- CZnZr2, (001)-oriented film, slab thickness of about 9 Å, indexed in the ordered cell, Zn atoms nearest the surface replaced with Cd: r2SCAN meta-GGA calculated E_gap 0.00 eV